Computed values

Q: What does r2SCAN give for W3MoSi8 [Cmmm] (+0.5% biaxial strain in the (100) plane) (remark: doubtful: the average over energy may be far from the value at the Fermi level itself, and can even change the other way)?
A: The density of states within about 0.4 eV of the Fermi level is 0.095 states/eV per atom.

Task: estimate the PBE result for C3 Hf2 Mo1 [P6_3mc].
Answer: density of states within about 0.4 eV of the Fermi level 0.642 states/eV per atom, spin polarisation near the Fermi level 6.45 % and largest spin moment on one atom 0.227 μB